Computed values

[r²SCAN] Pd12PtCu6 [R-3]: number of electrons in occupied 4d states per Pd atom = 9.3, Pd 4d-band center vs. E_F (occupied states) = -2.61 eV, number of electrons in occupied 5d states per Pt atom = 9.0, Pt 5d-band center vs. E_F (occupied states) = -2.98 eV, number of electrons in occupied 3d states per Cu atom = 9.8, Cu 3d-band center vs. E_F (occupied states) = -2.02 eV
[r²SCAN] La2Co2In2C [C2/m]: number of electrons in occupied 5d states per La atom = 2.1, La 5d-band center vs. E_F (occupied states) = -2.18 eV, number of electrons in occupied 4f states per La atom = 0.2, La 4f-band center vs. E_F (occupied states) = -1.56 eV, number of electrons in occupied 3d states per Co atom = 7.8, Co 3d-band center vs. E_F (occupied states) = -1.74 eV